Q: What does DFT (r2SCAN) give for SrZnPH [P3m1]?
A: The formation energy from the elements is -0.85 eV per atom.

Q: What does DFT (r2SCAN) give for Rb$_4$Ta$_3$SbO$_{12}$ [R3m]?
A: The formation energy from the elements is -2.54 eV per atom.

Task: estimate the DFT (PBEsol) result for NaPd$_5$ [P6/mmm].
Answer: formation energy from the elements 0.07 eV per atom

Task: estimate the DFT (r2SCAN) result for TlBa$_2$AgTe$_4$ [I$\bar{4}$2m].
Answer: formation energy from the elements -1.08 eV per atom

Task: estimate the DFT (PBEsol) result for CaLuAgS3 [C2/m].
Answer: formation energy from the elements -1.59 eV per atom

Q: What does DFT (r2SCAN) give for BaBr$_2$Cl$_4$ [I4/mmm]?
A: The formation energy from the elements is -1.26 eV per atom.

Task: estimate the r2SCAN+rVV10 result for KMo$_4$S$_8$ [P$\bar{1}$].
Answer: formation energy from the elements -0.97 eV per atom

Task: estimate the r2SCAN+rVV10 result for Ti$_2$B$_2$N [R$\bar{3}$m].
Answer: formation energy from the elements -1.42 eV per atom

Q: What does r2SCAN+rVV10 give for K$_2$O$_2$ [P6$_3$/mmc]?
A: The formation energy from the elements is -1.18 eV per atom.
When K2O2 (Cmce) is measured, the formation enthalpy is -494.1 kJ/mol (298.15 K).

Q: What does r2SCAN+rVV10 give for Li$_3$Pt$_2$Bi$_2$ [P$\bar{4}$m2]?
A: The formation energy from the elements is -0.50 eV per atom.

Task: estimate the r2SCAN+rVV10 result for AuI$_2$Cl [P$\bar{4}$2$_1$m].
Answer: formation energy from the elements -0.17 eV per atom

Task: estimate the r2SCAN+rVV10 result for YThCCl2 [P3m1].
Answer: formation energy from the elements -1.74 eV per atom

Q: What does vdW-DF3-opt2 give for K$_2$Ag$_2$Cl [P4/mmm]?
A: The formation energy from the elements is -0.78 eV per atom.

Task: estimate the hybrid DFT (HSE06) result for CaYPS [P4/mmm].
Answer: formation energy from the elements -2.03 eV per atom

Task: estimate the DFT (r2SCAN) result for CeFeSi2 [P21/m] (no spin).
Answer: formation energy from the elements -0.58 eV per atom

Q: What does DFT (r2SCAN) give for RaIn$_2$Ga$_2$ [I4/mmm]?
A: The formation energy from the elements is -0.44 eV per atom.